Calculated properties

CsCl-type nickel monosilicide was studied in TPSS, where its density of states within about 0.2 eV of the Fermi level equals 0.330 states/eV per atom and its mean Fermi velocity equals 6.746 10⁵ m/s.

Within PBEsol, TiMoN2 in P-3m1 (+1.5% biaxial strain in the (0001) plane) is found to have a volume of 9.8 Å³/atom.

Within PBE, PdZnP4 in Pc (-2% uniaxial strain along [001]) is found to have a hole mass (harmonic mean over directions) of 0.571 m_e.

CsCl-type CuZr was studied in PET-OMat-S (machine-learned potential), where its shear modulus (Hill average) equals 23.69 GPa, its Young's modulus (Hill average) equals 66.48 GPa, its elastic constant C11 equals 126.2 GPa, its elastic constant C12 equals 108.3 GPa, its elastic constant C44 equals 44.35 GPa and its Poisson's ratio (Hill average) equals 0.403. In experiments on CuZr (amorphous), the shear modulus is 28.7 GPa (ultrasonic velocity), the Young's modulus is 83.5 GPa and the Poisson's ratio is 0.36 (metallic glass).

trigonal Al4BN6Y in P3m1, #156 was studied in LDA, where its volume equals 10.5 Å³/atom.

Within PBE+D3(BJ), trigonal lithium thioindate (LiInS2) in P3m1, #156 is found to have a hole mass (harmonic mean over directions) of 0.846 m_e.

KSrSnBiO6 in F-43m was studied in PBE, where its density equals 6.240 g/cm³, its mean distance to the nearest neighbour equals 2.252 Å, its lattice constant a equals 8.368 Å and its mean distance from the Sn site to its 6 nearest neighbours equals 2.070 Å.

tetragonal Co2I2OSe in P4mm, #99 was studied in SevenNet-0 (machine-learned potential), where its volume equals 23.8 Å³/atom.

Li4SiO4 in P-1 was studied in PBE, where its computed band gap equals 4.99 eV.

GeBiSbTe4 in C2/m (-2.4% biaxial strain in the (001) plane, other dimensions held) was studied in PBEsol (remark: doubtful), where its energy relative to the unstrained cell equals 14.93 meV/atom.

Within PBEsol, monoclinic cobalt iridium nickel silicide CoIrNi2Si4 in Pm, #6 is found to have a density of 8.070 g/cm³, a mean distance to the nearest neighbour of 2.292 Å, a lattice constant a of 5.247 Å, a lattice constant b of 3.244 Å, a lattice constant c of 5.813 Å and a β of the conventional cell of 90.20 °.

B3 zinc oxide (biaxially strained by +1.5% in the (111) plane) was studied in LDA, where its electron effective mass equals 0.12 m_e. As measured, unstrained ZnO (P63mc) has an electron mass of 0.28 m_e (density-of-states).

orthorhombic strontium bismuth copper selenide SrBiCuSe3 in Cmcm, #63 was studied in SevenNet-l3i5 (machine-learned potential) (remark: without LO-TO splitting), where its highest zone-center phonon equals 156 cm-1.

rhombohedral lithium silver tantalum oxide LiAgTa2O6 in R3, #146 was studied in MACE-MPA-0 (machine-learned potential), where its elastic constant C44 equals 57.70 GPa.

Within PBE, hexagonal indium bismuth sulfide InBiS2 in P-6m2, #187 is found to have a lowest optical phonon at the zone centre (negative if imaginary) of -55.79 cm⁻¹.

Within PBEsol, monoclinic Ge3S2Se2Sn in Pm, #6 (uniaxial strain ε = -1.2% along [010]) is found to have a computed band gap of 0.66 eV.

orthorhombic niobium molybdenum sulfide NbMo3S8 in Pmm2, #25 was studied in r2SCAN+D3(BJ) (remark: doubtful), where its density of states within about 0.4 eV of the Fermi level equals 0.224 states/eV per atom.

Within LDA, cubic Pt-In-Al compound PtInAl in F-43m, #216 (biaxially strained by +2.4% in the (001) plane) is found to have a density of states within about 0.2 eV of the Fermi level of 0.382 states/eV per atom, a mean Fermi velocity of 10.76 10⁵ m/s, an energy relative to the unstrained cell of 10.03 meV/atom and a mean in-plane stress, positive in tension of 3.480 GPa.

Hg2AsF in P3m1 was studied in PBE+D3(BJ), where its density of states within about 0.2 eV of the Fermi level equals 0.305 states/eV per atom and its mean Fermi velocity equals 6.169 10⁵ m/s.

Within LAK, hexagonal Na2S6TeV3 in P-62m, #189 is found to have a density of states within about 0.4 eV of the Fermi level of 0.418 states/eV per atom.

δ′-niobium nitride in P63/mmc, #194 was studied in PBEsol, where its density of states within about 0.2 eV of the Fermi level equals 0.306 states/eV per atom.

KSrCO3F in P-6m2 (-1% biaxial strain in the (0001) plane) was studied in PBE, where its electron effective mass equals 0.61 m_e.

Within PBEsol, LaAsIn2O6 in P-3m1 is found to have a volume of 14.4 Å³/atom.

tetragonal hafnium zirconium titanium oxide HfZr2TiO8 in I-42m, #121 (uniaxial strain ε = -3% along [100]) was studied in r2SCAN, where its lattice constant c equals 10.49 Å, its density equals 6.850 g/cm³, its mean distance to the nearest neighbour equals 1.968 Å, its shortest distance from Zr to its first shell of neighbours equals 2.035 Å, its longest distance from Zr to its first shell of neighbours equals 2.052 Å and its mean transverse strain equals 0.933 %.